Simulation summary

FeNi4Zn3 (P4/mmm), +1% (001) biaxial strain | BEEF-vdW | mean atomic volume: 12.2 Å^3/atom
In5N2Sb3 (Imm2), +1.6% uniaxial strain along [010] | DFT (LDA) | average DOS within approximately ±0.2 eV of the Fermi level: 0.263 states/eV per atom
Hg3GeO4 (P1) | r2SCAN+rVV10 (remark: doubtful) | hole effective mass mh* harmonically averaged over directions: 1.142 m_e
NbRe2S2Se4 (P3m1) | BEEF-vdW | mean atomic volume: 22.0 Å^3/atom
Hf7Mo (P4/mmm) | DFT (PBEsol) (remark: without LO-TO splitting) | highest-frequency Γ mode without LO–TO splitting: 168 cm⁻¹
CIN (R3m), at 4 GPa | HSE06+D3 | calculated minimum direct band gap: 5.346 eV | hole effective mass mh* harmonically averaged over directions: 2.289 m_e
VTaCSe2 (P3m1) | PET-OMat-S (machine-learned potential) (remark: doubtful: it includes the strain energy of another functional's geometry) | E_form: -0.72 eV atom⁻¹
MgAgAlTe3 (Cm) | DFT (PBEsol) | electron band mass: 0.14 m_e
ordered In0.75Ga0.25Te0.25Se0.75 (Pm), Pm configuration, 28% heteroatomic pairs | rev-vdW-DF2 (remark: doubtful: the gap is so narrow that the bands may be crossed or inverted) | calculated E_gap: 0.04 eV
AuH (P63mc) | PBEsol+D3(BJ) | average DOS within approximately ±0.2 eV of the Fermi level: 0.143 states/eV per atom
Ca2Ir2Pb (Immm), at the lattice parameters of Ca2Ir2Al | DFT (r2SCAN) | average DOS within approximately ±0.2 eV of the Fermi level: 0.407 states/eV per atom
CsLaCdSe3 (Cmcm) | DFT (PBEsol) | density: 5.218 g/cm^3 | mean nearest-neighbour (NN) spacing: 2.850 Å | length of lattice vector a: 4.397 Å | b lattice parameter: 15.76 Å | length of lattice vector c: 11.41 Å | ⟨dNN⟩ (La site, 6-fold coordination): 3.006 Å
Sr2GaSe4 (P21/c) | rev-vdW-DF2 | calculated E_gap: 0.82 eV
Cr8Ni (I4/mmm) | PET-OMat-S (machine-learned potential) | mean atomic volume: 11.5 Å^3/atom
Li2HgGeS2Se2 (Fmm2), -2% (001) biaxial strain | DFT (r2SCAN) (remark: doubtful) | hole effective mass mh* harmonically averaged over directions: 1.007 m_e
Ni5SnS2 (I4/mmm), at the lattice parameters of Ni5GeS2 | DFT (LDA) | average DOS within approximately ±0.2 eV of the Fermi level: 0.569 states/eV per atom
YAu2InAl (P4/nmm) | DFT (r2SCAN) | density: 9.772 g/cm^3 | mean nearest-neighbour (NN) spacing: 2.760 Å | length of lattice vector a: 4.283 Å | length of lattice vector c: 11.57 Å | ⟨dNN⟩ (In site, 5-fold coordination): 2.727 Å
Ca4Ir2TiPtN4 (Fmmm) | DFT (r2SCAN) | average DOS within approximately ±0.4 eV of the Fermi level: 0.350 states/eV per atom
Rh (R-3m) | PBEsol+SOC | average DOS within approximately ±0.2 eV of the Fermi level: 1.535 states/eV per atom
ordered Mg1.5Zn0.5PbS2Se (P1) | AM05 | calculated minimum direct band gap: 2.064 eV
Co3Pd8 (C2/m) | DFT (PBEsol) | ⟨dNN⟩ (Pd site, 12-fold coordination): 2.694 Å
carbonyl sulfide (R3m) | QSGW | calculated E_gap: 9.45 eV
ZrRh4Ga3 (R-3m), -1% biaxial strain in the (0001) plane | WC | average DOS within approximately ±0.2 eV of the Fermi level: 0.555 states/eV per atom
V3C (Cmcm) | GFN1-xTB (tight binding) (remark: doubtful: it relaxed to a cell whose proportions differ from the given one's by over 8%) | mean atomic volume: 11.5 Å^3/atom
CsRbHgTe (F-43m) | DD-r2SCANH | calculated E_gap: 2.98 eV
IrNi4Ag3 (P3m1) | DFT (r2SCAN) | average DOS within approximately ±0.2 eV of the Fermi level: 0.792 states/eV per atom | spin polarization near the Fermi level: -55.27 % | largest single-site spin moment (m_max): 0.865 μB
Ba2Mo3O8 (C2/m) | PET-OMat-S (machine-learned potential) (remark: without LO-TO splitting) | highest-frequency Γ mode without LO–TO splitting: 615 cm⁻¹
CoNiCu3 (Imm2), shear strain of +5.4% between the [001] and [010] directions | DFT (r2SCAN) | mean nearest-neighbour (NN) spacing: 2.457 Å | shortest bond length from Cu to its first coordination sphere: 2.460 Å | maximum first-shell bond length around copper: 2.594 Å
LaY5As6 (C2/m) | PET-MAD-S 1.6 (machine-learned potential) (remark: without LO-TO splitting) | highest-frequency Γ mode without LO–TO splitting: 204 cm⁻¹
C6H11AuCl2S3 (P212121), uniaxial ε_[001] = +2%, ε⊥ = 0 | BEEF-vdW | calculated E_gap: 3.42 eV
Pb4SrTe5 (R-3m), under biaxial strain of +1.6% in the (0001) plane, other dimensions fixed | DFT (PBEsol) | electron band mass: 0.16 m_e
La12AlSn3 (P4/mmm) | DFT (r2SCAN) | length of lattice vector a: 5.030 Å | length of lattice vector c: 20.15 Å | density: 6.677 g/cm^3 | mean nearest-neighbour (NN) spacing: 3.547 Å